Computed values

- a free-standing (101) film of 8 cation layers cut from polar orthorhombic (Pca21) HfO2, polar axis c, with 3 × (O added as a peroxide) on each face per 36 Å² cell: r2SCAN+rVV10 (remark: not checked against measurements; it may have no barrier to the lower form; only metastable) vacuum level at the polarization's positive face minus that at its negative face -2.88 eV, change in ionisation energy from the bare film (from the bulk band edge, mean of both faces) 1.21 eV
- bare RuAl(110) surface, C atom (bonded to 2 H and C, and to 2 Ru of the surface) of intact adsorbed C2H4, θ = 1.00 nm⁻²: r2SCAN ΔSCF on r2SCAN+rVV10 geometries (remark: its lab check passed, but had no case like this) core-level C 1s binding energy (from the Fermi level, calibrated to one measured line) 284.46 eV
- symmetric Σ11 coincidence site lattice boundary with boundary plane (113) and tilt axis [1-10] in face-centred cubic aluminum: RPBE (remark: the same calculation in r2SCAN missed its lab check; sensitive to the k-points) grain boundary energy 0.169 J/m²
- HfO$_2$ in the antipolar Pbca structure with a cation-site Ti doping level of 6.25%, coherent with the (001) plane of the polar phase at +3% biaxial strain, in its own most stable orientation, one SQS supercell (Hf$_{30}$Ti$_2$O$_{64}$): DFT-r2SCAN (remark: not checked against measurements) shortest edge of the pseudocubic cell 4.873 Å, middle edge of the pseudocubic cell 5.161 Å, longest edge of the pseudocubic cell 5.399 Å
- La dissolved interstitially in low-k organosilicate glass (SiCOH) with two CH3 groups for every three Si, charge state q = 0, lowest-energy site per supercell, averaged over supercells: r2SCAN+rVV10 on r2SCAN geometries (remark: not checked against measurements; the glass is a bond-switching model) solution energy (against bulk La) 0.73 eV, solution energy (against a free La atom) -3.48 eV
- gas-phase dissociative electron attachment e⁻ + GaMe2(GeH3) → GaMe2⁻ + GeH3: PBE0-D3(BJ)//ωB97X-D3(BJ) (remark: not checked against measurements) thermochemical threshold energy at 0 K 1.96 eV
- metal-insulator-metal stack (amorphous HfO$_2$, TiN(001) electrodes), Al on Ti's site (0.3 Å outside the electrode's outer plane; nearest its centre are Al at 0.0 Å, O at 1.9 Å and N at 2.0 Å) in a stack: PBEsol on r2SCAN geometries (remark: atoms' shifts narrowly missed their lab check; one small model of the interface; the stack has a lower, rebuilt form) initial-state O 1s binding-energy shift caused by the defect (one atom 1.9 Å from the defect's centre) 0.06 eV, initial-state N 1s binding-energy shift caused by the defect (one atom 2.0 Å from the defect's centre) -0.31 eV, initial-state N 1s binding-energy shift caused by the defect (mean over 3 atoms 2.1 Å from the defect's centre) -0.25 eV, initial-state N 1s binding-energy shift caused by the defect (one atom 2.4 Å from the defect's centre) -0.31 eV, initial-state Ti 2p binding-energy shift caused by the defect (mean over 2 atoms 2.9 Å from the defect's centre) 0.04 eV, initial-state Ti 2p binding-energy shift caused by the defect (one atom 3.0 Å from the defect's centre) -0.01 eV
- H–Si(111) (one Si–H bond per surface Si), band of the wag of CH2 bonded to C and N (3 modes per cell) at the reacting site after the step Si-H* + Hf(NEtMe)4 → Si-Hf(NEtMe)3* + HNEtMe, computational cell 1.2 nm² in area: r2SCAN+rVV10 (remark: the product may have lower forms) share of the named motion in the band 72 %
- an isolated pair of neutral K and Pd atoms, lowest electronic state found, classical scattering by the repulsive part of the potential, by centre-of-mass energy: scalar-relativistic MP2 (remark: not checked against measurements) momentum-transfer cross section (at 100 eV) 3.89 Å², momentum-transfer cross section (at 300 eV) 2.43 Å², momentum-transfer cross section (at 1000 eV) 1.33 Å², momentum-transfer cross section (at 3000 eV) 0.657 Å²
- rutile F$_2$Mg (space group P4$_2$/mnm), B substituting for Mg (B$_{\mathrm{Mg}}$), Δμ$_i$ = 0 for all elements, relative to the elemental phases: r2SCAN with HSE06 band edges (remark: not checked against measurements) formation energy with Fermi level in mid gap 5.28 eV, most stable charge with Fermi level in mid gap 1 e
- complex of InHF$_2$ with BH$_2$F formed when InF$_3$ and BH$_3$ exchange ligands in the gas phase, 2S+1 = 1: ωB97X-D3(BJ) entropy at 298 K and 1 bar relative to the separated reactants -143.5 J/(mol K), F-B distance (additional bond between the two reactants) 1.52 Å, F-B Mayer bond order (additional bond between the two reactants) 0.68, total Hirshfeld charge on the first reactant's atoms 0.13 e
- substitutional fluorine impurity (F_O) in amorphous In-Ga-Zn-O of composition In:Ga:Zn = 1:1:4, O site with Ga–O = 1.84 Å, Zn–O = 1.99, 2.25 Å and In–O = 2.18 Å before defect formation: DFT-r2SCAN (remark: a learned potential made the glass; not checked against measurements; one site in one model) reaction energy of filling the O vacancy (negative if favourable) (from ½F2, charge 0 when empty and +1 when filled, Fermi level at the conduction band minimum) -4.74 eV, reaction energy of filling the O vacancy (negative if favourable) (from ½F2, charge +2 when empty and +1 when filled, Fermi level at the conduction band minimum) -4.74 eV